Simulation summary

A15 Ta₃Sb
functional: r²SCAN
remark: doubtful
bulk resistivity at room temperature: 62.5 micro-ohm cm